formula; system; method; remark; minimum Ir–Ir bond length [angstrom]; maximum Ir–Ir bond length [angstrom]; r(Ir_surf–O_ads) [angstrom]
Ir(111), with a quarter layer of O in fcc hollows (2×2); "surface Ir atom (bonded to 9 Ir, and to O of the adsorbate; 1.2 Å below the adsorbate-free surface's top heavy atom; one of 2 alike) beside intact adsorbed CF3COOH, coverage 0.98 per nm²"; r2SCAN+rVV10; "at best metastable, as a reacted form is lower; a bond of the surface opens"; 2.67; 2.76; 2.02